DFT results

* a-InGaZnO4 at a low density of 4.75 g/cm³, O atom (bonded to 1 In and 2 Ga; 3.68 Å from the defect) at an O vacancy holding one H (charge -1; as H on metal; the missing O was bonded to 3 In; nearest metals In at 1.6 Å, In at 1.9 Å, In at 2.1 Å, Zn at 3.0 Å and Zn at 3.3 Å): LAK on r²SCAN geometries (remark: such values missed their lab check; a learned potential made the glass; it may ionize in a larger cell; metals trap two of the electrons, and in HSE06 such forms are almost never as stable as charge +1) oxygen-17 quadrupolar coupling C_Q 4.84 MHz